Simulation summary

transition-state theory on r2SCAN+rVV10 (no better than guessing on published processes) predicts that the initial uptake of bis(cyclopentadienyl)ruthenium after the inhibitor pyridine (100 Pa; a layer with a one-molecule gap in each cell wherever it stays) on pristine TiN(100) compared to amorphous Si3N4 bearing NH2 (4.3 nm⁻²) and NH (4.3 nm⁻²) (precursor at 10 Pa) (remark: this method missed its lab check on sticking probabilities; first steps on ideal surfaces, not a film's selectivity; one patch of a glass that a learned potential made; the limits are for a further step that takes 1 s or no time; the slab has a lower form; this approach missed its lab check on selectivity; uptake on TiN(100) is rough) has a lower limit of log10 of the uptake rate on TiN(100) over that on Si3N4 at 150 °C of -5.5, a lower limit of log10 of the uptake rate on TiN(100) over that on Si3N4 at 250 °C of -6.7, a lower limit of log10 of the uptake rate on TiN(100) over that on Si3N4 at 350 °C of -6.5, an upper bound of the log10 uptake-rate ratio of TiN(100) to Si3N4 at 150 °C of 4.7, an upper bound of the log10 uptake-rate ratio of TiN(100) to Si3N4 at 250 °C of 4.0 and an upper bound of the log10 uptake-rate ratio of TiN(100) to Si3N4 at 350 °C of 3.5.